First-principles data

We ran MACE-MPA-0 (machine-learned potential) on orthorhombic zirconium germanate (space group Cmmm, No. 65) (ε_biax = +1.5% in the (001) plane) and found that its strain energy is 4.819 meV per atom and its ⟨σ_∥⟩ (tension positive) is 4.387 GPa.